First-principles data

Crystal & Symmetry & System & Functional & Remark & Surface energy [J/m²] \\
\hline
Sc$_{2}$AsS(11$\bar{2}$0) slab & R$\bar{3}$m, no. 166 & 3.7 Å thick film & CHGNet 0.3.0 (machine-learned potential) & - & 0.60 \\
Sn$_{5}$PbTe$_{6}$(010) slab & C2/m, no. 12 & 20.1 Å thick film & SCAN+rVV10 & doubtful: it includes the strain energy of another functional's geometry & 0.40 \\
B19 PdTi(100) slab & Pmma, no. 51 & 9.1 Å thick film & PET-OMat-S (machine-learned potential) & - & 1.59 \\
GaIr$_{2}$TiLa(100) slab & I$\bar{4}$m2, no. 119 & 4.1 Å thick film & PBEsol & - & 1.60 \\
Ga$_{2}$NiV(110) slab & P4/mmm, no. 123 & 3.8 Å thick film & PBEsol & - & 1.63 \\
ScRhAs & P-62m & (10-10) surface, 11.4 Å film & PBEsol & - & 1.78 \\
V$_{3}$B$_{2}$(101) slab & P4/mbm, no. 127 & 5.3 Å thick film & PBEsol & - & 4.20 \\
FrNa2SbS4 & I-42m & (100) surface, 7.3 Å film & r2SCAN+rVV10 & - & 0.32 \\